| crystal | symmetry | system | method | result |
|---|---|---|---|---|
| PbHgSTe | P4/mmm | - | PBEsol | E_form -0.23 eV atom⁻¹ |
| ZrPtS4 | P2/m | +2% uniaxial strain along [001] | LDA | calculated direct gap Eg,dir 0.718 eV |